## GdHSe (P$\bar{6}$m2, hexagonal)
r²SCAN results
formation energy relative to the convex hull: 0.0 meV per atom
cohesive energy: 4.60 eV atom⁻¹
crystal density: 7.63 g/cm³